Calculated properties

| compound | symmetry | case | theory | remark | result | lab value |
|---|---|---|---|---|---|---|
| fluorite CaF$_{2}$ | - | under uniaxial strain of -0.75% in the [110] direction | HSE06+BSE | - | binding energy E$_{b}$ of the lowest-energy direct exciton 1.313 eV; lowest bright exciton energy 8.384 eV; RI at 589 nm (incl. excitons) 1.574 | unstrained CaF2 (Fm-3m): exciton binding energy 1 eV (single crystal, from exciton peak to conduction band bottom, spectra accuracy about 0.6 eV, X-ray emission/quantum yield spectra); unstrained CaF2 (fluorite, Fm-3m): refractive index 1.434 (visible light) |
| HfZr2TiO8 | P-42m | -0.5% biaxial strain in the (100) plane | G0W0+BSE | - | binding energy E$_{b}$ of the lowest-energy direct exciton 0.618 eV; lowest bright exciton energy 4.832 eV; RI at 589 nm (incl. excitons) 2.312 | - |
| orthorhombic Mg$_{2}$O$_{4}$Ti | Pbam, orthorhombic | - | HSE06+BSE | - | binding energy E$_{b}$ of the lowest-energy direct exciton 0.665 eV; lowest bright exciton energy 3.677 eV; RI at 589 nm (incl. excitons) 2.175 | Mg2O4Ti (cubic, Fd-3m): refractive index 1.959 (at 589 nm) |
| rhombohedral Al$_{2}$HfMgO$_{6}$ | R3, rhombohedral | - | HSE06+BSE | - | binding energy E$_{b}$ of the lowest-energy direct exciton 0.816 eV; lowest bright exciton energy 6.192 eV; RI at 589 nm (incl. excitons) 1.972 | - |
| GeHf3O8 | P2/m | - | HSE06+BSE | - | binding energy E$_{b}$ of the lowest-energy direct exciton 0.516 eV; RI at 589 nm (incl. excitons) 2.086 | - |
| trigonal Br$_{6}$RbScSn | P312, trigonal | - | HSE06+BSE | - | binding energy E$_{b}$ of the lowest-energy direct exciton 1.169 eV; lowest bright exciton energy 2.540 eV | - |
| orthorhombic FH$_{3}$K$_{2}$Mg | Immm, orthorhombic | ε$_{biax}$ = +2% in the (001) plane, all other strains zero | HSE06+BSE | - | binding energy E$_{b}$ of the lowest-energy direct exciton 0.879 eV; lowest bright exciton energy 4.056 eV; RI at 589 nm (incl. excitons) 1.878 | - |
| Cs2SbOF5 | I4mm | on the lattice of Cs2BiOF5 | G0W0+BSE | - | binding energy E$_{b}$ of the lowest-energy direct exciton 3.122 eV; lowest bright exciton energy 3.763 eV; RI at 589 nm (incl. excitons) 1.461 | - |
| CsCl-type FH$_{4}$N | - | - | HSE06+BSE | - | binding energy E$_{b}$ of the lowest-energy direct exciton 1.107 eV; lowest bright exciton energy 7.488 eV; RI at 589 nm (incl. excitons) 1.613 | FH4N (solid, P63mc): refractive index 1.315 (at 589 nm, hexagonal) |
| cubic BeO$_{2}$ | Pa$\bar{3}$, cubic | ε$_{biax}$ = +2% in the (001) plane, all other strains zero | HSE06+BSE | - | binding energy E$_{b}$ of the lowest-energy direct exciton 1.919 eV; RI at 589 nm (incl. excitons) 1.906 | - |
| monoclinic CaO$_{6}$V$_{2}$ | C2/m, monoclinic | - | G0W0+BSE | - | binding energy E$_{b}$ of the lowest-energy direct exciton 1.875 eV; lowest bright exciton energy 3.271 eV; RI at 589 nm (incl. excitons) 1.991 | - |
| cubic O$_{2}$Zn | Pa$\bar{3}$, cubic | - | HSE06+BSE | - | binding energy E$_{b}$ of the lowest-energy direct exciton 1.326 eV; lowest bright exciton energy 3.209 eV; RI at 589 nm (incl. excitons) 1.945 | - |
| BaTiAs2O8 | P-3 | - | HSE06+BSE | - | binding energy E$_{b}$ of the lowest-energy direct exciton 1.096 eV; lowest bright exciton energy 4.159 eV; RI at 589 nm (incl. excitons) 2.043 | - |
| Na2CaSnCl6 | R3 | - | HSE06+BSE | - | binding energy E$_{b}$ of the lowest-energy direct exciton 0.845 eV; lowest bright exciton energy 3.857 eV; RI at 589 nm (incl. excitons) 2.054 | - |
| dolomite-type B$_{2}$BaO$_{6}$Sn | - | (0001) biaxial strain, ε = -1.5% | HSE06+BSE | - | binding energy E$_{b}$ of the lowest-energy direct exciton 0.955 eV; RI at 589 nm (incl. excitons) 1.846 | - |
| SiH4 | C2/c | at 8 GPa | HSE06+BSE | - | binding energy E$_{b}$ of the lowest-energy direct exciton 0.519 eV; lowest bright exciton energy 5.628 eV; RI at 589 nm (incl. excitons) 2.147 | - |
| cubic F$_{6}$InY | Fm$\bar{3}$m, cubic | - | HSE06+BSE | - | binding energy E$_{b}$ of the lowest-energy direct exciton 2.400 eV; lowest bright exciton energy 6.298 eV; RI at 589 nm (incl. excitons) 1.483 | - |
| tetragonal O$_{4}$ScTa | I4$_{1}$md, tetragonal | - | G0W0+BSE | - | binding energy E$_{b}$ of the lowest-energy direct exciton 0.543 eV; lowest bright exciton energy 5.076 eV; RI at 589 nm (incl. excitons) 2.237 | - |
| LaH2Br | R-3m | at 6 GPa | HSE06+BSE | doubtful | binding energy E$_{b}$ of the lowest-energy direct exciton 0.462 eV; lowest bright exciton energy 3.316 eV; RI at 589 nm (incl. excitons) 2.437 | - |
| rhombohedral Cs$_{2}$F$_{6}$RbSb | R3, rhombohedral | - | HSE06+BSE | - | binding energy E$_{b}$ of the lowest-energy direct exciton 1.719 eV; lowest bright exciton energy 4.185 eV; RI at 589 nm (incl. excitons) 1.665 | - |
| monoclinic Cl$_{4}$LiSc | P2/m, monoclinic | - | HSE06+BSE | - | binding energy E$_{b}$ of the lowest-energy direct exciton 1.411 eV; lowest bright exciton energy 3.633 eV; RI at 589 nm (incl. excitons) 1.916 | - |
| trigonal F$_{6}$K$_{2}$Zr | P$\bar{3}$1m, trigonal | - | G0W0+BSE | - | binding energy E$_{b}$ of the lowest-energy direct exciton 4.072 eV; lowest bright exciton energy 7.615 eV; RI at 589 nm (incl. excitons) 1.415 | F6K2Zr (monoclinic, C2/c): refractive index 1.465 |
| tetragonal Na$_{2}$O$_{4}$RbSb | I$\bar{4}$2m, tetragonal | - | HSE06+BSE | - | binding energy E$_{b}$ of the lowest-energy direct exciton 1.488 eV; lowest bright exciton energy 3.578 eV; RI at 589 nm (incl. excitons) 1.846 | - |
| MgLa2TiO6 | R-3 | - | HSE06+BSE | doubtful | binding energy E$_{b}$ of the lowest-energy direct exciton 0.706 eV; lowest bright exciton energy 4.380 eV; RI at 589 nm (incl. excitons) 2.280 | - |